According to r²SCAN molecular dynamics, one impact of a neutral 35 eV Ar atom on two-dimensional WSe2 monolayer (incident along the normal, aimed at a point 0.1 Å from the highest atom, which is Se, on a line that passes 0.10 Å from Se at the top and 1.81 Å from W 1.7 Å below the top, slab at 0 K) (remark: not checked against measurements; one trajectory, not a mean) has a count of broken slab bonds among the remaining atoms after relaxation of 0.00.
At the RPBE molecular dynamics level, one impact of a neutral 50 eV Ar atom on clean (111)-oriented copper surface (incident along the normal, on a line that passes 0.71 Å from Cu at the top and 1.90 Å from Cu at the top, slab at 0 K) (remark: not checked against measurements; one trajectory, not a mean) shows a count of broken slab bonds among the remaining atoms after relaxation of 30 and a number of bonds created between the surviving slab atoms after relaxation of 15.
According to r²SCAN molecular dynamics, one impact of a neutral 50 eV Ar atom on Si(100)-2×1 fully covered by Cl-Si-Si-Cl dimers (incident at 55° from the normal, on a line that passes 0.91 Å from Cl 1.9 Å above the top and 1.65 Å from Si 1.2 Å below the top, slab at 0 K) (remark: not checked against measurements; a longer run might end differently; one trajectory, not a mean) has a count of broken slab bonds among the remaining atoms after relaxation of 1 and a number of bonds created between the surviving slab atoms after relaxation of 1.
According to r²SCAN molecular dynamics, one impact of a neutral 25 eV Kr atom on fluorinated (-111)-oriented surface of monoclinic-phase HfO2 with fluorine at 18.3 atoms per square nanometre (incident along the normal, on a line that passes 1.14 Å from F 1.0 Å above the top and 1.30 Å from Hf 0.5 Å below the top, slab at 0 K) (remark: not checked against measurements; one trajectory, not a mean) has a count of broken slab bonds among the remaining atoms after relaxation of 1 and a number of bonds created between the surviving slab atoms after relaxation of 0.00.
According to r²SCAN molecular dynamics, one impact of a neutral 25 eV Ar atom on α-quartz SiO2(0001) with 9.7 geminal silanols per nm², after 9.7 exchanges per nm² of OH for Cl (incident along the normal, aimed at a point 0.1 Å from the highest Si atom, on a line that passes 1.31 Å from Cl 1.5 Å above the top and 0.10 Å from Si at the top, slab at 0 K) (remark: not checked against measurements; one trajectory, not a mean) has a no. of slab bonds still broken at the end of 0.00.